DFT results

According to harmonic transition-state theory on RPBE//rev-vdW-DF2, the reaction Rh(acac)3* → Rh(CH3C(O)CHC(CH2)O)(acac)2* + H* on Rh(111) precovered with 7.6 H per nm² (1.57 nm² cell, acac: acetylacetonate) (remark: may be too fast, as any rise to the separated fragments isn't counted; the reactant is unbound in this method, so this means little) has a log10 of the forward rate constant in s⁻¹ (200 °C) of 6.6, a log10 of the forward rate constant in s⁻¹ (300 °C) of 7.7 and a log10 of the forward rate constant in s⁻¹ (400 °C) of 8.5. At the HSE06 on r2SCAN geometries level, an O atom (bonded to 2 In and 1 Ga; 3.71 Å from the defect) at an O vacancy holding one H (charge -1; as H on metal; the missing O was bonded to 2 In and 1 Ga; nearest metals Ga at 2.0 Å, In at 2.6 Å, In at 2.9 Å, Ga at 2.9 Å and Zn at 3.3 Å) in reduced-density amorphous InGaZnO4 (ρ = 5.53 g cm⁻³) (remark: such values missed their lab check; a learned potential made the glass; metals trap two of the electrons, and in HSE06 such forms are almost never as stable as charge +1) shows a quadrupole coupling C_Q of ¹⁷O of 3.96 MHz.